Simulation summary

Task: estimate the r²SCAN+rVV10 result for the etch step (*O)2SiF2 + HCl(g) → (*O)SiClF2 + *OH (HCl breaking the Si-O back bond; once the site has reacted with 1 HF) on non-crystalline SiO2 with free OH at an areal density of 1.4 nm⁻² (Si site with initial bond lengths Si-F 1.58, 1.58 Å and Si-O 1.59, 1.60 Å, breaking the 1.60 Å bond, 1.45 nm² cell) (remark: one patch of a glass that a learned potential made; one site of one small amorphous model; the surface is metastable, as it has a lower form).
Answer: Si-Cl distance at the transition state (a bond that the reaction forms) 2.49 Å, O-H distance at the transition state (a bond that the reaction forms) 1.11 Å, scissile Cl–H bond length in the transition structure 1.65 Å, scissile Si–O bond length in the transition structure 1.72 Å and lower-bound value of the transition structure's imaginary frequency 361 cm-1

Task: estimate the r²SCAN+rVV10 result for the etch step (*Si)2(*SiH)SiH + HCl(g) → (*Si)2SiHCl + *SiH2 (HCl breaking the Si-Si dimer bond; biaxially strained by -2%) on H/Si(100)-(2×1) with H-Si-Si-H dimers (1.14 nm² supercell).
Answer: Si-Cl distance at the transition state (a bond that the reaction forms) 3.16 Å, Si-H distance at the transition state (a bond that the reaction forms) 1.70 Å, scissile Cl–H bond length in the transition structure 1.94 Å, scissile Si–Si bond length in the transition-state geometry 2.89 Å and lower-bound value of the transition structure's imaginary frequency 588 cm-1